First-principles data

According to r2SCAN meta-GGA, α-AgAlO2 (uniaxial strain ∥ [11-20]: +0.75%) has a strong-absorption onset (α = 10 μm⁻¹) of 3.390 eV, a reflectance at 589 nm of 17.61 %, a refractive index at 589 nm of 2.446, an extinction coefficient k at 589 nm of 0.000, a refractive index at 193 nm of 0.922 and an extinction coefficient k at 193 nm of 1.128. At the DFT-LDA level, Ba3GeTe4 (P4/mmm, No. 123) shows a strong-absorption onset (α = 10 μm⁻¹) of 1.222 eV, a reflectance at 589 nm of 26.55 %, a refractive index at 589 nm of 2.825, an extinction coefficient k at 589 nm of 0.868, a refractive index at 193 nm of 1.309 and an extinction coefficient k at 193 nm of 1.883. According to GW (G₀W₀@r2SCAN), Ti3FeO6 (Cmc21) has a strong-absorption onset (α = 10 μm⁻¹) of 0.686 eV, a reflectance at 589 nm of 28.01 %, a refractive index at 589 nm of 2.121, an extinction coefficient k at 589 nm of 1.430, a refractive index at 193 nm of 2.646 and an extinction coefficient k at 193 nm of 1.393. At the r2SCAN meta-GGA level, MgTiN2 (I41/amd, No. 141) shows a strong-absorption onset (α = 10 μm⁻¹) of 1.985 eV, a reflectance at 589 nm of 41.79 %, a refractive index at 589 nm of 4.516, an extinction coefficient k at 589 nm of 0.780, a refractive index at 193 nm of 1.907 and an extinction coefficient k at 193 nm of 1.551. At the HSE06+D3 level, chalcostibite CuSbS2 (Pnma) shows a strong-absorption onset (α = 10 μm⁻¹) of 2.455 eV, a reflectance at 589 nm of 33.99 %, a refractive index at 589 nm of 3.787, an extinction coefficient k at 589 nm of 0.185, a refractive index at 193 nm of 2.148 and an extinction coefficient k at 193 nm of 1.710. According to DD-RSH-CAM, Mg2LaTaO6 (R-3, No. 148) (under an applied pressure of 10 GPa) has a strong-absorption onset (α = 10 μm⁻¹) of 7.356 eV, a reflectance at 589 nm of 9.309 %, a refractive index at 589 nm of 1.878, an extinction coefficient k at 589 nm of 0.000, a refractive index at 193 nm of 2.252 and an extinction coefficient k at 193 nm of 0.000. According to rev-vdW-DF2, SiSe2 (Ibam, No. 72) (under an applied pressure of 4 GPa) has a strong-absorption onset (α = 10 μm⁻¹) of 2.609 eV, a reflectance at 589 nm of 29.40 %, a refractive index at 589 nm of 3.365, an extinction coefficient k at 589 nm of 0.106, a refractive index at 193 nm of 1.969 and an extinction coefficient k at 193 nm of 2.472. At the HSE06 hybrid DFT level, AuAl3In2Se8 (P-4) shows a strong-absorption onset (α = 10 μm⁻¹) of 3.230 eV, a reflectance at 589 nm of 20.92 %, a refractive index at 589 nm of 2.674, an extinction coefficient k at 589 nm of 0.163, a refractive index at 193 nm of 2.510 and an extinction coefficient k at 193 nm of 1.612. At the SG4 level, YWN3 (Pmc21, No. 26) shows a strong-absorption onset (α = 10 μm⁻¹) of 2.440 eV, a reflectance at 589 nm of 34.39 %, a refractive index at 589 nm of 3.833, an extinction coefficient k at 589 nm of 0.106, a refractive index at 193 nm of 2.282 and an extinction coefficient k at 193 nm of 1.886. According to DD-RSH-CAM, Ca3Ga2O6 (I4/mmm, No. 139) (uniaxial strain ∥ [100]: +2%) has a strong-absorption onset (α = 10 μm⁻¹) of 5.713 eV, a reflectance at 589 nm of 7.967 %, a refractive index at 589 nm of 1.786, an extinction coefficient k at 589 nm of 0.000, a refractive index at 193 nm of 1.989 and an extinction coefficient k at 193 nm of 0.133. At the GW (G₀W₀@HSE06) level, YSc3BN5 (Imm2, No. 44) shows a strong-absorption onset (α = 10 μm⁻¹) of 1.990 eV, a reflectance at 589 nm of 31.51 %, a refractive index at 589 nm of 3.451, an extinction coefficient k at 589 nm of 0.587, a refractive index at 193 nm of 2.239 and an extinction coefficient k at 193 nm of 1.406. At the WC level, rhombohedral AgBiSe2 (R-3m, No. 166) shows a strong-absorption onset (α = 10 μm⁻¹) of 1.254 eV, a reflectance at 589 nm of 65.25 %, a refractive index at 589 nm of 6.042, an extinction coefficient k at 589 nm of 4.468, a refractive index at 193 nm of 1.100 and an extinction coefficient k at 193 nm of 1.405. At the r2SCAN meta-GGA level, RbKCdO2 (I4mm) (+3% biaxial strain in the (001) plane, other dimensions held) shows a strong-absorption onset (α = 10 μm⁻¹) of 3.204 eV, a reflectance at 589 nm of 10.80 %, a refractive index at 589 nm of 1.979, an extinction coefficient k at 589 nm of 0.003, a refractive index at 193 nm of 1.367 and an extinction coefficient k at 193 nm of 0.562. According to HSE06 hybrid DFT, PbN3Cl (P21/m) has a strong-absorption onset (α = 10 μm⁻¹) of 3.938 eV, a reflectance at 589 nm of 15.08 %, a refractive index at 589 nm of 2.270, an extinction coefficient k at 589 nm of 0.000, a refractive index at 193 nm of 2.079 and an extinction coefficient k at 193 nm of 1.541. According to r2SCAN meta-GGA, CuBSSe (Cc, No. 9) has a strong-absorption onset (α = 10 μm⁻¹) of 2.919 eV, a reflectance at 589 nm of 27.84 %, a refractive index at 589 nm of 3.234, an extinction coefficient k at 589 nm of 0.004, a refractive index at 193 nm of 2.698 and an extinction coefficient k at 193 nm of 1.435. According to Hartree-Fock, Na2CdBr4 (Cmmm, No. 65) (uniaxial strain ∥ [001]: -2.25%) has a strong-absorption onset (α = 10 μm⁻¹) of 11.49 eV, a reflectance at 589 nm of 4.044 %, a refractive index at 589 nm of 1.503, an extinction coefficient k at 589 nm of 0.000, a refractive index at 193 nm of 1.572 and an extinction coefficient k at 193 nm of 0.000. At the AK13 level, HfZrS6 (Pm) shows a strong-absorption onset (α = 10 μm⁻¹) of 3.548 eV, a reflectance at 589 nm of 24.05 %, a refractive index at 589 nm of 2.924, an extinction coefficient k at 589 nm of 0.038, a refractive index at 193 nm of 2.168 and an extinction coefficient k at 193 nm of 1.981. At the r2SCAN meta-GGA level, InAl3AsSb3 (Amm2, No. 38) shows a strong-absorption onset (α = 10 μm⁻¹) of 2.145 eV, a reflectance at 589 nm of 36.99 %, a refractive index at 589 nm of 4.060, an extinction coefficient k at 589 nm of 0.411, a refractive index at 193 nm of 0.915 and an extinction coefficient k at 193 nm of 2.364. According to DFT (PBEsol), LiAgCrO4 (I-4, No. 82) has a strong-absorption onset (α = 10 μm⁻¹) of 1.812 eV, a reflectance at 589 nm of 31.09 %, a refractive index at 589 nm of 3.030, an extinction coefficient k at 589 nm of 1.161, a refractive index at 193 nm of 1.749 and an extinction coefficient k at 193 nm of 1.031. At the LAK level, Rb2InBiI6 (Fm-3m, No. 225) shows a strong-absorption onset (α = 10 μm⁻¹) of 1.484 eV, a reflectance at 589 nm of 33.18 %, a refractive index at 589 nm of 2.697, an extinction coefficient k at 589 nm of 1.574, a refractive index at 193 nm of 2.166 and an extinction coefficient k at 193 nm of 1.147. At the HSE06 hybrid DFT level, CaBiSe2F (P4/nmm, No. 129) shows a strong-absorption onset (α = 10 μm⁻¹) of 1.436 eV, a reflectance at 589 nm of 42.80 %, a refractive index at 589 nm of 4.670, an extinction coefficient k at 589 nm of 0.710, a refractive index at 193 nm of 1.797 and an extinction coefficient k at 193 nm of 1.541. At the HSE06 hybrid DFT level, ScZrNO2 (Imma, No. 74) shows a strong-absorption onset (α = 10 μm⁻¹) of 3.421 eV, a reflectance at 589 nm of 18.59 %, a refractive index at 589 nm of 2.511, an extinction coefficient k at 589 nm of 0.097, a refractive index at 193 nm of 1.939 and an extinction coefficient k at 193 nm of 1.238. According to AM05, Sn3P4 (P-43m) has a strong-absorption onset (α = 10 μm⁻¹) of 1.507 eV, a reflectance at 589 nm of 43.20 %, a refractive index at 589 nm of 4.370, an extinction coefficient k at 589 nm of 1.391, a refractive index at 193 nm of 1.042 and an extinction coefficient k at 193 nm of 2.360. According to r2SCANh, PbSiO3 (Pmmn, No. 59) (lattice parameters set to PbCO3 values) has a strong-absorption onset (α = 10 μm⁻¹) of 4.954 eV, a reflectance at 589 nm of 13.59 %, a refractive index at 589 nm of 2.168, an extinction coefficient k at 589 nm of 0.000, a refractive index at 193 nm of 2.647 and an extinction coefficient k at 193 nm of 0.870. Measurements on unstrained PbSiO3 (monoclinic) find a refractive index of 1.961 (at 589 nm, anisotropic crystal). According to HSE06 hybrid DFT, AgInTe2 (Pca21) has a strong-absorption onset (α = 10 μm⁻¹) of 1.728 eV, a reflectance at 589 nm of 33.03 %, a refractive index at 589 nm of 3.322, an extinction coefficient k at 589 nm of 1.079, a refractive index at 193 nm of 1.685 and an extinction coefficient k at 193 nm of 2.132. In the lab, AgInTe2 (chalcopyrite, I-42d) shows a refractive index of 3.4. According to HSE06 hybrid DFT, InB3N2P2 (Pmm2, No. 25) (biaxial ε∥ = +1.5%, (010) plane) has a strong-absorption onset (α = 10 μm⁻¹) of 1.059 eV, a reflectance at 589 nm of 32.45 %, a refractive index at 589 nm of 3.112, an extinction coefficient k at 589 nm of 1.232, a refractive index at 193 nm of 2.126 and an extinction coefficient k at 193 nm of 0.718. According to mBJ, Li3N (Cmcm, No. 63) has a strong-absorption onset (α = 10 μm⁻¹) of 4.340 eV, a reflectance at 589 nm of 11.05 %, a refractive index at 589 nm of 1.996, an extinction coefficient k at 589 nm of 0.000, a refractive index at 193 nm of 2.047 and an extinction coefficient k at 193 nm of 1.674. Measurements on Li3N (P6/mmm) find a refractive index of 2.12 (at 589 nm). According to HSE06 hybrid DFT, Ag2CdSiS2Se2 (C2) (+0.8% biaxial strain in the (001) plane) has a strong-absorption onset (α = 10 μm⁻¹) of 3.398 eV, a reflectance at 589 nm of 19.71 %, a refractive index at 589 nm of 2.591, an extinction coefficient k at 589 nm of 0.114, a refractive index at 193 nm of 2.155 and an extinction coefficient k at 193 nm of 1.459. At the HSE06 hybrid DFT level, Mg2Ta2O7 (C2/m, No. 12) ([100] axis strained by -1.5%, remaining dimensions unchanged) shows a strong-absorption onset (α = 10 μm⁻¹) of 6.103 eV, a reflectance at 589 nm of 8.972 %, a refractive index at 589 nm of 1.855, an extinction coefficient k at 589 nm of 0.000, a refractive index at 193 nm of 2.519 and an extinction coefficient k at 193 nm of 0.440. At the HSE06+D3 level, AgCN (P6mm, No. 183) shows a strong-absorption onset (α = 10 μm⁻¹) of 4.353 eV, a reflectance at 589 nm of 8.091 %, a refractive index at 589 nm of 1.795, an extinction coefficient k at 589 nm of 0.000, a refractive index at 193 nm of 1.511 and an extinction coefficient k at 193 nm of 0.759. When AgCN (R3m) is measured, the refractive index is 1.685 (at 589 nm, least principal value). At the HSE06 hybrid DFT level, MoSi2 (P6422, No. 181) (lattice parameters set to TaSi2 values) shows a strong-absorption onset (α = 10 μm⁻¹) of 1.331 eV, a reflectance at 589 nm of 54.11 %, a refractive index at 589 nm of 5.679, an extinction coefficient k at 589 nm of 2.212, a refractive index at 193 nm of 2.347 and an extinction coefficient k at 193 nm of 3.827. When unstrained MoSi2 (C11b, I4/mmm) is measured, the refractive index is 4.755 (single crystal, at 590.4 nm, along c, ellipsometry). At the HSE06 hybrid DFT level, GaAl2B2P5 (R3m, No. 160) shows a strong-absorption onset (α = 10 μm⁻¹) of 3.604 eV, a reflectance at 589 nm of 25.90 %, a refractive index at 589 nm of 3.073, an extinction coefficient k at 589 nm of 0.002, a refractive index at 193 nm of 2.610 and an extinction coefficient k at 193 nm of 3.492.